DFT results

OH-terminated amorphous SiO₂ (4.1 OH nm⁻²), reaction [C6H4N3]* + HfCl4 → Cl* + [C6H4N3]HfCl3 at a full inhibitor layer of benzotriazole (bound by benzotriazole + OH* → C6H4N3* + H2O; 2.1 per nm²), 1.45 nm² cell, gas at 10 Pa by transition-state theory on ωB97M-V//r²SCAN+rVV10 (remark: not checked against measurements; an unconfirmed saddle; one patch of a glass that a learned potential made; the slab has a lower form; with estimated vibrations) → log10(k/s⁻¹) from the adsorbed state at 250 °C -1.1